DFT results

formula, symmetry, method, result, experimental value
β-SSn, "Cmcm, no. 63", DFT (r2SCAN), "m*_DOS,e 0.38 m_0; m*e along the lightest axis 0.08 m_0; heaviest principal electron mass 1.01 m_0; vertical energy gap from the conduction band edge to the next band up 3.41 eV; valence-band DOS effective mass 0.24 m_0; mh* along the lightest direction 0.05 m_0", "SSn (Pnma): electron mass = 0.45 m_e (density-of-states, approximate); SSn (orthorhombic, Pnma): hole mass = 0.95 m_e (density-of-states)"
ClScTe, "Cmcm, no. 63", DFT (r2SCAN), "m*_DOS,e 1.64 m_0; m*e along the lightest axis 0.54 m_0; heaviest principal electron mass 2.36 m_0; vertical energy gap from the conduction band edge to the next band up 0.29 eV; valence-band DOS effective mass 0.61 m_0; mh* along the lightest direction 0.17 m_0", -
Cl2Ge, "Pnma, no. 62", DFT (r2SCAN), "m*_DOS,e 2.71 m_0; m*e along the lightest axis 0.34 m_0; heaviest principal electron mass 3.34 m_0; vertical energy gap from the conduction band edge to the next band up 0.24 eV; valence-band DOS effective mass 3.82 m_0; mh* along the lightest direction 1.77 m_0", -
rock-salt MgSe, -, DFT (r2SCAN), "m*_DOS,e 0.658 m_0; m*e along the lightest axis 0.308 m_0; heaviest principal electron mass 0.308 m_0; vertical energy gap from the conduction band edge to the next band up 2.07 eV; valence-band DOS effective mass 3.611 m_0; mh* along the lightest direction 0.826 m_0", -
Ag2HgSI2, Cmc21, r²SCAN+rVV10, "m*_DOS,e 0.27 m_0; m*e along the lightest axis 0.24 m_0; heaviest principal electron mass 0.34 m_0; vertical energy gap from the conduction band edge to the next band up 1.13 eV; valence-band DOS effective mass 2.10 m_0; mh* along the lightest direction 1.29 m_0", -
SrCaPb2S4, P4mm, DFT (r2SCAN), "m*_DOS,e 1.14 m_0; m*e along the lightest axis 0.21 m_0; heaviest principal electron mass 10.04 m_0; vertical energy gap from the conduction band edge to the next band up 0.08 eV; valence-band DOS effective mass 1.26 m_0; mh* along the lightest direction 0.22 m_0", -
AsO2S4Sb3, "P1, no. 1", r²SCAN+D4, "m*_DOS,e 0.83 m_0; smallest splitting between the lowest and next conduction bands near the conduction band minimum 0.27 eV; m*e along the lightest axis 0.17 m_0; heaviest principal electron mass 3.48 m_0; vertical energy gap from the conduction band edge to the next band up 0.39 eV; valence-band DOS effective mass 1.01 m_0", -
CoH6InNa2, "Fm-3m, no. 225", DFT (r2SCAN), "m*_DOS,e 4.74 m_0; m*e along the lightest axis 0.24 m_0; heaviest principal electron mass 0.24 m_0; vertical energy gap from the conduction band edge to the next band up 1.01 eV; valence-band DOS effective mass 0.19 m_0; mh* along the lightest direction 0.04 m_0", -
MoS6W2, "Cm, no. 8", r²SCAN+D4, "m*_DOS,e 1.33 m_0; smallest splitting between the lowest and next conduction bands near the conduction band minimum 0.06 eV; m*e along the lightest axis 0.40 m_0; heaviest principal electron mass 4.09 m_0; vertical energy gap from the conduction band edge to the next band up 0.23 eV; valence-band DOS effective mass 0.80 m_0", -
TlCrGeS4, Pm, DFT (r2SCAN), "m*_DOS,e 1.06 m_0; m*e along the lightest axis 0.61 m_0; heaviest principal electron mass 2.48 m_0; vertical energy gap from the conduction band edge to the next band up 1.27 eV; valence-band DOS effective mass 3.38 m_0; mh* along the lightest direction 1.09 m_0", -
PbSnI4, P2/m, DFT (r2SCAN), "m*_DOS,e 0.43 m_0; m*e along the lightest axis 0.27 m_0; heaviest principal electron mass 1.39 m_0; vertical energy gap from the conduction band edge to the next band up 0.71 eV; valence-band DOS effective mass 1.22 m_0; mh* along the lightest direction 0.68 m_0", -
orthorhombic BeSiN2, Pna21, DFT (r2SCAN), "m*_DOS,e 0.78 m_0; m*e along the lightest axis 0.36 m_0; heaviest principal electron mass 0.60 m_0; vertical energy gap from the conduction band edge to the next band up 0.62 eV; valence-band DOS effective mass 2.47 m_0; mh* along the lightest direction 1.00 m_0", -
CaGeLi2O4, "I-42m, no. 121", DFT (r2SCAN), "m*_DOS,e 0.49 m_0; m*e along the lightest axis 0.42 m_0; heaviest principal electron mass 0.54 m_0; vertical energy gap from the conduction band edge to the next band up 1.94 eV; valence-band DOS effective mass 2.72 m_0; mh* along the lightest direction 2.85 m_0", -
LuO6Ra2Sb, "Fm-3m, no. 225", DFT (r2SCAN), "m*_DOS,e 0.33 m_0; m*e along the lightest axis 0.34 m_0; heaviest principal electron mass 0.34 m_0; vertical energy gap from the conduction band edge to the next band up 1.93 eV; valence-band DOS effective mass 12.87 m_0; mh* along the lightest direction 2.89 m_0", -
AlO4Sb, "Cmmm, no. 65", DFT (r2SCAN), "m*_DOS,e 0.32 m_0; m*e along the lightest axis 0.28 m_0; heaviest principal electron mass 0.42 m_0; vertical energy gap from the conduction band edge to the next band up 3.69 eV; valence-band DOS effective mass 1.36 m_0; mh* along the lightest direction 1.05 m_0", -
Mg2MnAs2, P-3m1, r²SCAN+rVV10, "m*_DOS,e 2.14 m_0; m*e along the lightest axis 0.39 m_0; heaviest principal electron mass 3.62 m_0; vertical energy gap from the conduction band edge to the next band up 0.81 eV; valence-band DOS effective mass 0.90 m_0; mh* along the lightest direction 0.13 m_0", -
CrSI, F-43m, r²SCAN+rVV10, "m*_DOS,e 0.70 m_0; m*e along the lightest axis 0.57 m_0; heaviest principal electron mass 0.57 m_0; vertical energy gap from the conduction band edge to the next band up 0.41 eV; valence-band DOS effective mass 13.48 m_0; mh* along the lightest direction 3.10 m_0", -
Cl2SeZn2, "P-4m2, no. 115", r²SCAN+rVV10, "m*_DOS,e 0.33 m_0; m*e along the lightest axis 0.21 m_0; heaviest principal electron mass 3.65 m_0; vertical energy gap from the conduction band edge to the next band up 0.59 eV; valence-band DOS effective mass 2.30 m_0; mh* along the lightest direction 0.48 m_0", -
Ag3RbSeTe, "C2/m, no. 12", r²SCAN+rVV10, "m*_DOS,e 0.16 m_0; m*e along the lightest axis 0.15 m_0; heaviest principal electron mass 0.21 m_0; vertical energy gap from the conduction band edge to the next band up 1.18 eV; valence-band DOS effective mass 1.57 m_0; mh* along the lightest direction 0.25 m_0", -
FeRuP8, C2, DFT (r2SCAN), "m*_DOS,e 1.788 m_0; m*e along the lightest axis 0.25 m_0; heaviest principal electron mass 2.20 m_0; vertical energy gap from the conduction band edge to the next band up 1.00 eV; valence-band DOS effective mass 0.596 m_0; mh* along the lightest direction 0.409 m_0", -
LiCaFeAs2, P2/m, DFT (r2SCAN), "m*_DOS,e 2.62 m_0; m*e along the lightest axis 1.13 m_0; heaviest principal electron mass 6.05 m_0; vertical energy gap from the conduction band edge to the next band up 0.46 eV; valence-band DOS effective mass 0.84 m_0; mh* along the lightest direction 0.41 m_0", -
GeHgSe4Sr, "Ama2, no. 40", r²SCAN+rVV10, "m*_DOS,e 0.48 m_0; m*e along the lightest axis 0.40 m_0; heaviest principal electron mass 0.72 m_0; vertical energy gap from the conduction band edge to the next band up 1.03 eV; valence-band DOS effective mass 0.84 m_0; mh* along the lightest direction 0.32 m_0", -
Bi2OS2, "P4/nmm, no. 129", r²SCAN+rVV10, "m*_DOS,e 1.47 m_0; m*e along the lightest axis 0.17 m_0; heaviest principal electron mass 22.91 m_0; vertical energy gap from the conduction band edge to the next band up 0.12 eV; valence-band DOS effective mass 1.18 m_0; mh* along the lightest direction 0.14 m_0", -
BeO5Zn4, "I-4, no. 82", DFT (r2SCAN), "m*_DOS,e 0.27 m_0; m*e along the lightest axis 0.28 m_0; heaviest principal electron mass 0.28 m_0; vertical energy gap from the conduction band edge to the next band up 5.00 eV; valence-band DOS effective mass 4.34 m_0; mh* along the lightest direction 1.94 m_0", -
Lu2CI2, R-3m, r²SCAN+rVV10, "m*_DOS,e 1.88 m_0; m*e along the lightest axis 0.33 m_0; heaviest principal electron mass 5.04 m_0; vertical energy gap from the conduction band edge to the next band up 3.47 eV; valence-band DOS effective mass 1.27 m_0; mh* along the lightest direction 0.41 m_0", -
ClI3Zr2, "Pmn21, no. 31", r²SCAN+rVV10, "m*_DOS,e 4.80 m_0; m*e along the lightest axis 0.44 m_0; vertical energy gap from the conduction band edge to the next band up 0.01 eV; valence-band DOS effective mass 1.50 m_0; mh* along the lightest direction 0.93 m_0; largest principal effective mass of holes 1.22 m_0", -
AcO4Sb, "I41/a, no. 88", DFT (r2SCAN), "m*_DOS,e 0.40 m_0; m*e along the lightest axis 0.40 m_0; heaviest principal electron mass 0.41 m_0; vertical energy gap from the conduction band edge to the next band up 2.13 eV; valence-band DOS effective mass 21.46 m_0; mh* along the lightest direction 6.72 m_0", -
CaP4Sn2Zn, "I-4, no. 82", DFT (r2SCAN), "m*_DOS,e 0.14 m_0; m*e along the lightest axis 0.15 m_0; heaviest principal electron mass 0.16 m_0; vertical energy gap from the conduction band edge to the next band up 0.62 eV; valence-band DOS effective mass 2.28 m_0; mh* along the lightest direction 1.20 m_0", -
Hg2InSe3I, P1, r²SCAN+rVV10, "m*_DOS,e 0.16 m_0; m*e along the lightest axis 0.15 m_0; heaviest principal electron mass 0.20 m_0; vertical energy gap from the conduction band edge to the next band up 1.50 eV; valence-band DOS effective mass 1.53 m_0; mh* along the lightest direction 0.30 m_0", -
rutile-type O2Si, -, DFT (r2SCAN), "m*_DOS,e 0.45 m_0; m*e along the lightest axis 0.39 m_0; heaviest principal electron mass 0.50 m_0; vertical energy gap from the conduction band edge to the next band up 1.16 eV; valence-band DOS effective mass 1.30 m_0; mh* along the lightest direction 1.14 m_0", "O2Si (amorphous): electron mass = 0.5 m_e (film, tunnelling effective mass, thermally grown thin oxide, Fowler-Nordheim tunnelling)"
Ba2FeNbO6, "P4/mmm, no. 123", DFT (r2SCAN), "m*_DOS,e 6.26 m_0; m*e along the lightest axis 1.70 m_0; vertical energy gap from the conduction band edge to the next band up 0.30 eV; valence-band DOS effective mass 3.60 m_0; mh* along the lightest direction 0.41 m_0; largest principal effective mass of holes 6.58 m_0", -
O3PbZr, "Amm2, no. 38", DFT (r2SCAN), "m*_DOS,e 0.59 m_0; m*e along the lightest axis 0.34 m_0; heaviest principal electron mass 0.43 m_0; vertical energy gap from the conduction band edge to the next band up 1.16 eV; valence-band DOS effective mass 0.71 m_0; mh* along the lightest direction 0.40 m_0", -